Computed values

compound & case & method & remark & result \\
\hline
bare β-Ga2O3(010) & C atom (in C4H10Al; bonded to 3 H and C; 2.5 Å above the adsorbate-free surface's top heavy atom) of reacted AlEt3 (split into C4H10Al (on Ga and O) and C2H5 (on Ga)), coverage 0.73 per nm² & r2SCAN ΔSCF on r2SCAN+rVV10 geometries & its lab check passed, but had no case like this; the surface is metastable, as it has a lower form; other products may be lower & BE(C 1s) relative to E$_{vac}$ of the surface prior to adsorption (single-line experimental calibration) 290.05 eV \\
amorphous Al$_{2}$O$_{3}$ film on a β-Ga$_{2}$O$_{3}$($\bar{2}$01) substrate & O atom (bonded to 3 Al at 1.80 to 1.90 Å; 2.9 Å from the defect's centre; 4.5 Å into the amorphous Al2O3 from the interface) at an O vacancy (charge 0; 1.9 Å into the amorphous Al2O3 from the interface) in a stack & HSE06 ΔSCF & atoms' shifts narrowly missed their lab check; one small model of the interface; the glass has partly ordered; includes this model's interface dipole & O 1s core-level binding-energy shift vs. the mean line in undefected β-Ga$_{2}$O$_{3}$ -0.98 eV \\